Computed values

We ran harmonic transition-state theory on RPBE//rev-vdW-DF2 on the elementary step HCOOH* → COOH* + H* on (CH3)3CN-covered Mo(110) with 2.9 preadsorbed (CH3)3CN per nm² (1.75 nm² cell) and found that its log10(k_rev/s⁻¹) at 300 °C, per site at unit coverages is 5.4.